DFT results

With PET-OMat-S+D3(BJ) (machine-learned potential), we obtain for GeSiP2 (No. 8) a bulk modulus of 29 GPa. With hybrid DFT (HSE06), we obtain for the (001) surface plane of galena (lead monosulfide) (17.7 Å slab) a CBM depth below vacuum of 3.23 eV. As measured, PbS (Fm-3m) has an electron affinity of 4.6 eV (300 K). With DFT (r2SCAN), we obtain for a film with its surfaces parallel to the (001) planes of WGeSi (~12 Å thick ({110} of the parent tetragonal lattice)) a work function Φ of 4.32 eV. With DFT (r2SCAN), we obtain for the ZnCd3Te4(010) surface (No. 8) (11.3 Å slab) a CBM depth below vacuum of 3.45 eV. With DFT (PBE), we obtain for Ga2Sc3YN6 (No. 25) a cell parameter a of 3.186 Å, a b-axis lattice constant of 4.618 Å, a lattice constant c of 9.471 Å, a volumetric mass density of 5.330 g/cm³, a mean NN distance of 2.206 Å and an average distance from Sc to its 6 nearest neighbors of 2.261 Å. Calculations on Al6ThLu (No. 187) with r2SCAN+SOC yield an electronic density of states near the Fermi level (within about 0.4 eV) of 0.285 states/eV per atom. With PBE+D3, we obtain for a substitutional Bi impurity at the Te site (site 3 of 3) in Ga4Te3Se (No. 164) (1 in every 18 substituted) a calculated largest eigenvalue gap in the neighborhood of the Fermi level of 0.205 eV and a calculated ε(lowest unoccupied) − ε(highest occupied) of 0.000 eV. With hybrid DFT (HSE06), we obtain for a substitutional Se impurity at the Te site (next to 3 Sb) in ScGe2SbTe5 (No. 156) (1 in every 20 substituted) a calculated largest eigenvalue gap in the neighborhood of the Fermi level of 0.652 eV and a calculated ε(lowest unoccupied) − ε(highest occupied) of 0.652 eV.